Calculated properties

HSE06+D3(BJ) gives triclinic C4H12P10S8 in P-1 (external pressure of 2 GPa) a computed Eg^dir of 1.014 eV.
rMS-RPBEl gives Mn2FePb in P4/mmm a formation energy of 0.3 eV per atom.
HSE06+D3(BJ) predicts that C6H3F3 in C2/c (at 6 GPa) has an electron effective mass m* of 2.68 m_e.
PET-MAD-S 1.6 (machine-learned potential) predicts that tetragonal ordered ZnSn0.5Si0.5As2 in I-42m has an incompressibility of 62 GPa.
hybrid DFT (HSE06) predicts that hexagonal BiF3 in P6_3/mmc (external pressure of 2.5 GPa) has a dilatation ΔV/V of -1.884 %.
MACE-MPA-0 (machine-learned potential) predicts that rhombohedral Zr6CSb in R-3 has an average volume per atom of 21 Å³/atom.
MACE-MPA-0 (machine-learned potential) predicts that tetragonal BaPdRuGe2 in I-4m2 (remark: without LO-TO splitting) has a highest Γ-point phonon frequency of 224 1/cm.
r²SCAN+rVV10 gives hexagonal Co4InNi in P-6m2 a wavenumber of the lowest-lying optical phonon at the Brillouin zone centre (negative if imaginary) of 68.77 1/cm.